Calculated properties

Compound & Space group & Theory & Result \\
\hline
Ti2IrAl3 & P6_3/mmc & r2SCAN & Ti 3d electron count per atom (filled states) 2.8; occupied Ti 3d band centre relative to EF -1.49 eV; Ir 5d electron count per atom (filled states) 8.2; occupied Ir 5d band centre relative to EF -3.29 eV; Al 3p electron count per atom (filled states) 2.5; occupied Al 3p band centre relative to EF -3.66 eV \\
CaMgAl & Imma & r2SCAN & Al 3p electron count per atom (filled states) 3.2; occupied Al 3p band centre relative to EF -2.13 eV \\
Sr2NiPt & Amm2 & r2SCAN & Ni 3d electron count per atom (filled states) 9.1; occupied Ni 3d band centre relative to EF -1.26 eV; Pt 5d electron count per atom (filled states) 9.4; occupied Pt 5d band centre relative to EF -3.17 eV \\
C12H8Cl2N2O4S & P-1 & r2SCAN+rVV10 & C 2p electron count per atom (filled states) 2.7; C 2p-band center vs. VBM (occupied states) -4.83 eV; H 1s electron count per atom (filled states) 0.6; H 1s-band center vs. VBM (occupied states) -5.95 eV; O 2p electron count per atom (filled states) 4.6; O 2p-band center vs. VBM (occupied states) -3.80 eV \\
Y8SnBi5 & I-4 & r2SCAN+rVV10 & Y 4d electron count per atom (filled states) 2.1; occupied Y 4d band centre relative to EF -2.21 eV; Sn 5s electron count per atom (filled states) 1.3; occupied Sn 5s band centre relative to EF -7.69 eV; Sn 5p electron count per atom (filled states) 3.2; occupied Sn 5p band centre relative to EF -2.14 eV \\
Ca5Pt3 & P63/mcm & r2SCAN & Pt 5d electron count per atom (filled states) 9.5; occupied Pt 5d band centre relative to EF -2.90 eV \\
Pd3Au & Imm2 & r2SCAN & Pd 4d electron count per atom (filled states) 9.3; occupied Pd 4d band centre relative to EF -2.24 eV; Au 5d electron count per atom (filled states) 9.7; occupied Au 5d band centre relative to EF -3.97 eV \\
Zr2Ru5AlB2 & P4/mbm & r2SCAN & B 2p electron count per atom (filled states) 2.4; occupied B 2p band centre relative to EF -3.93 eV \\
AgSeS2O8 & C2/m & r2SCAN+rVV10 & Ag 4d electron count per atom (filled states) 9.9; Ag 4d-band center vs. VBM (occupied states) -0.98 eV; Se 4p electron count per atom (filled states) 2.5; Se 4p-band center vs. VBM (occupied states) -4.89 eV; S 3p electron count per atom (filled states) 1.2; S 3p-band center vs. VBM (occupied states) -7.03 eV \\
LaRuGa & C2/m & r2SCAN & La 5d electron count per atom (filled states) 2.2; occupied La 5d band centre relative to EF -2.29 eV; La 4f electron count per atom (filled states) 0.3; occupied La 4f band centre relative to EF -1.52 eV; Ru 4d electron count per atom (filled states) 7.4; occupied Ru 4d band centre relative to EF -2.08 eV \\
In2HfF6 & P-3m1 & r2SCAN+rVV10 & In 5s electron count per atom (filled states) 1.7; In 5s-band center vs. VBM (occupied states) -1.21 eV; In 5p electron count per atom (filled states) 0.5; In 5p-band center vs. VBM (occupied states) -3.73 eV; Hf 5d electron count per atom (filled states) 1.5; Hf 5d-band center vs. VBM (occupied states) -5.41 eV \\
CrMnCoGe & F-43m & r2SCAN & Cr 3d electron count per atom (filled states) 5.2; occupied Cr 3d band centre relative to EF -2.65 eV; Mn 3d electron count per atom (filled states) 5.7; occupied Mn 3d band centre relative to EF -2.95 eV; Co 3d electron count per atom (filled states) 7.9; occupied Co 3d band centre relative to EF -2.36 eV \\